CoAl (Pm-3m), in uniaxial strain normal to (111), lateral lattice held by r2SCAN (remark: run without spin, though a magnetic state lies lower at the highest stress) -> d(Co–Al) of the most stretched bond at tensile strain ε = 15% 2.808 angstrom, d(Co–Al) of the most stretched bond at tensile strain ε = 18% 2.882 angstrom, d(Co–Al) of the most stretched bond at tensile strain ε = 21% 2.955 angstrom, d(Co–Al) of the most stretched bond at tensile strain ε = 24% 3.028 angstrom, d(Co–Al) of the most stretched bond at tensile strain ε = 27% 3.101 angstrom, d(Co–Al) of the most stretched bond at tensile strain ε = 30% 3.175 angstrom